Computed values

Y15ScMo16O48 (Cm), (021) surface; r²SCAN+U; γ<sub>surf</sub> 1.6 J/m2
Zr<sub>2</sub>Co<sub>17</sub> (0001) (R-3m); DFT (r2SCAN); γ<sub>surf</sub> 2.4 J/m2
Ta<sub>4</sub>Ni<sub>9</sub>Cu<sub>3</sub> (011) (Pmm2), ISPIN = 1; DFT (PBEsol); γ<sub>surf</sub> 2.8 J/m2
ScCuIn2 (Cmcm), (132) surface; r²SCAN+rVV10; γ<sub>surf</sub> 1.1 J/m2
CaLa<sub>2</sub>TiO<sub>6</sub> (11-3) (P2<sub>1</sub>/c); r²SCAN+rVV10; γ<sub>surf</sub> 1.2 J/m2
Pd<sub>6</sub>Pt<sub>3</sub>Ga (31-1) (P2<sub>1</sub>/m); DFT (r2SCAN); γ<sub>surf</sub> 1.5 J/m2
zinc indium selenide (100) (I-4); DFT (r2SCAN); γ<sub>surf</sub> 0.5 J/m2
(101)-oriented NdFe5Ga7 surface (Imm2, No. 44); DFT (r2SCAN); γ<sub>surf</sub> 1.4 J/m2
Bi5CuS8 (C2), (101) surface; r²SCAN+rVV10; γ<sub>surf</sub> 0.5 J/m2
BeIn<sub>2</sub>SiN<sub>4</sub> (112) (I-42m); DFT (r2SCAN) (remark: may be polar); γ<sub>surf</sub> 1.8 J/m2
magnesium molybdate (010) (P-1); DFT (r2SCAN); γ<sub>surf</sub> 0.6 J/m2
Gd<sub>2</sub>HgS<sub>4</sub> (211) (I-42d); DFT (r2SCAN); γ<sub>surf</sub> 0.6 J/m2